ScCN2F (space group Cmcm); SevenNet-0 (machine-learned potential) (remark: without LO-TO splitting); highest optical phonon frequency at Γ: 2072 cm⁻¹
PuPd2Si2 (space group I4/mmm), +1.6% biaxial strain in the (110) plane; HSE06; average DOS within approximately ±0.4 eV of the Fermi level: 0.448 states/eV per atom
CrHfF6 (space group R-3); PBEsol; heat of formation: -3.23 eV/atom
Mg4La4BiSb3O2 (space group Amm2); MACE-MPA-0 (machine-learned potential); B0: 58 GPa
Sr2Au2PAs (space group P-6m2); GAM; elastic constant C44: 21.22 GPa; Hill-averaged Poisson ratio: 0.258; longitudinal wave velocity of the polycrystalline aggregate: 3.458 km s⁻¹; transverse elastic wave velocity in the polycrystal: 1.975 km s⁻¹; Debye temperature from elastic wave velocities: 222.3 K
Sc4Al3N7 (space group R3m); HSE06; heat of formation: -1.69 eV/atom
Sr4PbO5 (space group I4); r²SCAN (remark: doubtful); harmonic mean of the directional hole effective masses: 0.835 m₀
Fe2Pd3Ni3 (space group Pmmm), -2% isotropic strain within the (001) plane; mBEEF; magnetic moment per atom: 1.25 μB/atom